DFT results

r²SCAN+rVV10 run on monoclinic EuBrCl₂ [#6] finished: mean Bader basin volume V_Bader of Eu = 17.0 Å^3, mean Bader basin volume V_Bader of Br = 31.9 Å^3, mean Bader basin volume V_Bader of Cl = 26.7 Å^3
r²SCAN+rVV10 run on monoclinic Ba₃SrNi [#9] finished: mean Bader basin volume V_Bader of Ba = 49.2 Å^3, mean Bader basin volume V_Bader of Sr = 57.7 Å^3, mean Bader basin volume V_Bader of Ni = 42.1 Å^3
r²SCAN+rVV10 run on BaCe2CuSe5 [I4/mcm] finished: mean Bader basin volume V_Bader of Ba = 26.5 Å^3, mean Bader basin volume V_Bader of Ce = 19.5 Å^3, mean Bader basin volume V_Bader of Cu = 14.1 Å^3, mean Bader basin volume V_Bader of Se = 29.3 Å^3
r2SCAN run on Ce3NiPt2Pb2Sn [Amm2] finished: mean Bader basin volume V_Bader of Ce = 20.9 Å^3, mean Bader basin volume V_Bader of Ni = 16.3 Å^3, mean Bader basin volume V_Bader of Pt = 27.2 Å^3, mean Bader basin volume V_Bader of Pb = 26.6 Å^3, mean Bader basin volume V_Bader of Sn = 23.6 Å^3